Calculated properties

## Y5Pt2As [I4/mcm]
r²SCAN results
states at the Fermi level per eV per atom of its element (Y 4d): 0.82
states at the Fermi level per eV per atom of its element (Pt 5d): 0.15
states at the Fermi level per eV per atom of its element (As 4s): 0.018
states at the Fermi level per eV per atom of its element (As 4p): 0.11

## monoclinic PdSc2Si3 [Cm, monoclinic]
r²SCAN results
states at the Fermi level per eV per atom of its element (Sc 3d): 0.62
states at the Fermi level per eV per atom of its element (Pd 4d): 0.15
states at the Fermi level per eV per atom of its element (Si 3p): 0.21

## monoclinic Au2RhSr5 [C2/c, monoclinic]
r²SCAN results
states at the Fermi level per eV per atom of its element (Sr 4d): 0.53
states at the Fermi level per eV per atom of its element (Rh 4d): 0.18
states at the Fermi level per eV per atom of its element (Au 5d): 0.029

## CoNi5Zn6 [Cmmm]
r²SCAN results
states at the Fermi level per eV per atom of its element (Co 3d): 0.54
states at the Fermi level per eV per atom of its element (Ni 3d): 0.33
states at the Fermi level per eV per atom of its element (Zn 3d): 0.011

## tetragonal InSn3Te4 [P4/mmm, tetragonal]
r2SCAN+rVV10 results
states at the Fermi level per eV per atom of its element (In 5s): 0.37
states at the Fermi level per eV per atom of its element (In 5p): 0.13
states at the Fermi level per eV per atom of its element (Sn 5s): 0.028
states at the Fermi level per eV per atom of its element (Sn 5p): 0.071
states at the Fermi level per eV per atom of its element (Te 5s): 0.011
states at the Fermi level per eV per atom of its element (Te 5p): 0.15

## NbV2Mo [P4/mmm]
r²SCAN results
states at the Fermi level per eV per atom of its element (Nb 4d): 0.87
states at the Fermi level per eV per atom of its element (V 3d): 1.12
states at the Fermi level per eV per atom of its element (Mo 4d): 0.64

## orthorhombic C3CrLa3 [Cmcm, orthorhombic]
r²SCAN results
states at the Fermi level per eV per atom of its element (La 5d): 0.47
states at the Fermi level per eV per atom of its element (La 4f): 0.045
states at the Fermi level per eV per atom of its element (Cr 3d): 0.39
states at the Fermi level per eV per atom of its element (C 2p): 0.096

## monoclinic La2Ni2Y3 [C2/m, monoclinic]
r²SCAN results
states at the Fermi level per eV per atom of its element (La 5d): 1.03
states at the Fermi level per eV per atom of its element (La 4f): 0.12
states at the Fermi level per eV per atom of its element (Y 4d): 0.86
states at the Fermi level per eV per atom of its element (Ni 3d): 0.27

## orthorhombic La3Sn2Zn [Pnma, orthorhombic]
r²SCAN results
states at the Fermi level per eV per atom of its element (La 5d): 0.56
states at the Fermi level per eV per atom of its element (La 4f): 0.047
states at the Fermi level per eV per atom of its element (Zn 3d): 0.006
states at the Fermi level per eV per atom of its element (Sn 5s): 0.007
states at the Fermi level per eV per atom of its element (Sn 5p): 0.11

## rhombohedral Au2RhSc4Zn [R-3m, rhombohedral]
r²SCAN results
states at the Fermi level per eV per atom of its element (Sc 3d): 0.75
states at the Fermi level per eV per atom of its element (Rh 4d): 0.34
states at the Fermi level per eV per atom of its element (Au 5d): 0.12
states at the Fermi level per eV per atom of its element (Zn 3d): 0.012

## rhombohedral BaCo6S8 [R-3, rhombohedral]
r²SCAN results
states at the Fermi level per eV per atom of its element (Ba 5d): 0.068
states at the Fermi level per eV per atom of its element (Co 3d): 0.87
states at the Fermi level per eV per atom of its element (S 3p): 0.23

## orthorhombic Al2Ga3Hf3 [Cmcm, orthorhombic]
r²SCAN results
states at the Fermi level per eV per atom of its element (Hf 5d): 0.56
states at the Fermi level per eV per atom of its element (Ga 4s): 0.015
states at the Fermi level per eV per atom of its element (Ga 4p): 0.15
states at the Fermi level per eV per atom of its element (Al 3p): 0.077

## monoclinic Ag4Al3Mg [C2/m, monoclinic]
r²SCAN results
states at the Fermi level per eV per atom of its element (Ag 4d): 0.033
states at the Fermi level per eV per atom of its element (Al 3p): 0.24

## tetragonal Ta4VW5 [P4/mmm, tetragonal]
r²SCAN results
states at the Fermi level per eV per atom of its element (Ta 5d): 0.49
states at the Fermi level per eV per atom of its element (V 3d): 0.94
states at the Fermi level per eV per atom of its element (W 5d): 0.75

## tetragonal Co2CrMn5 [I4/mmm, tetragonal]
r²SCAN results
states at the Fermi level per eV per atom of its element (Cr 3d): 0.18
states at the Fermi level per eV per atom of its element (Mn 3d): 0.34
states at the Fermi level per eV per atom of its element (Co 3d): 0.11

## orthorhombic In2ScZn [Ama2, orthorhombic]
r²SCAN results
states at the Fermi level per eV per atom of its element (Sc 3d): 0.64
states at the Fermi level per eV per atom of its element (Zn 3d): 0.006
states at the Fermi level per eV per atom of its element (In 5s): 0.033
states at the Fermi level per eV per atom of its element (In 5p): 0.19